First-principles data

According to r²SCAN, rhombohedral Au6 In1 (No. 148) has a DOS near EF (about ±0.4 eV) of 0.292 states/eV per atom.